Computed values

| Formula | Symmetry | System | Method | Remark | Result |
|---|---|---|---|---|---|
| cerium (Ce) | P63/mmc, #194 | - | r2SCAN meta-GGA | - | density of states within about 0.2 eV of the Fermi level 2.114 states/eV per atom; mean Fermi velocity 3.095 10⁵ m/s |
| Pd4Pt | R-3m, #166 | - | r2SCAN meta-GGA | - | density of states within about 0.2 eV of the Fermi level 1.855 states/eV per atom |
| α-CTa2 | P-3m1 | - | DFT (PBE) | - | density of states within about 0.2 eV of the Fermi level 0.229 states/eV per atom; mean Fermi velocity 4.565 10⁵ m/s |
| GeGa2Te4 | - | sheet | DFT (PBE) | - | density of states within about 0.2 eV of the Fermi level 0.215 states/eV per atom |
| Ta2MoC3 | I4/mmm | -3% uniaxial strain along [100] | DFT (PBEsol) | - | density of states within about 0.2 eV of the Fermi level 0.377 states/eV per atom |
| CuRu3Al2 | P-3m1 | - | DFT (PBE) | - | density of states within about 0.2 eV of the Fermi level 1.126 states/eV per atom; Drude plasma energy (mean over directions) 4.658 eV; Drude plasma energy (in the basal plane) 4.923 eV; Drude plasma energy (along c) 4.077 eV; resistivity times mean free path, ρλ (mean over directions) 7.721 10⁻¹⁶ Ω m²; resistivity times mean free path, ρλ (in the basal plane) 7.070 10⁻¹⁶ Ω m² |
| eta2-CuAl | - | +1.6% biaxial strain in the (100) plane | DFT (PBE) | - | density of states within about 0.2 eV of the Fermi level 0.220 states/eV per atom; energy relative to the unstrained cell 5.022 meV/atom; mean in-plane stress, positive in tension 3.243 GPa |
| AlAuAsCl | P3m1, #156 | - | rev-vdW-DF2 | - | density of states within about 0.2 eV of the Fermi level 0.412 states/eV per atom |
| PbGe2C | P3m1, #156 | at 1.5 GPa | rev-vdW-DF2 | - | density of states within about 0.2 eV of the Fermi level 0.494 states/eV per atom |
| MoNbS4 | - | sheet | r2SCAN meta-GGA | - | density of states within about 0.2 eV of the Fermi level 0.433 states/eV per atom |
| Ba2InBi | Amm2 | +3.6% shear strain between [100] and [001] | revPBE+D3(BJ) | - | density of states within about 0.2 eV of the Fermi level 0.620 states/eV per atom; mean Fermi velocity 3.128 10⁵ m/s |
| hcp lanthanum | - | +2% biaxial strain in the (0001) plane | DFT-LDA | doubtful | density of states within about 0.2 eV of the Fermi level 1.755 states/eV per atom; energy relative to the unstrained cell 2.659 meV/atom |
| silicon carbide (SiC) | P-6m2, #187 | - | DFT-LDA | - | density of states within about 0.2 eV of the Fermi level 0.286 states/eV per atom; mean Fermi velocity 10.79 10⁵ m/s; energy relative to the Imm2 structure 615.6 meV/atom |
| BiPb | R-3m, #166 | - | DFT (PBE) | - | density of states within about 0.2 eV of the Fermi level 0.562 states/eV per atom; mean Fermi velocity 11.29 10⁵ m/s; energy relative to the C2/m structure -36.91 meV/atom |
| Sn2Fe3Mn3N2 | P-4m2, #115 | +1.6% biaxial strain in the (100) plane | DFT (PBEsol) | - | density of states within about 0.2 eV of the Fermi level 0.843 states/eV per atom; spin polarisation near the Fermi level -13.17 %; largest spin moment on one atom 2.472 μB |
| Ni2SrAs2 | I4/mmm, #139 | +2.4% biaxial strain in the (001) plane | r2SCAN meta-GGA | - | density of states within about 0.2 eV of the Fermi level 0.529 states/eV per atom |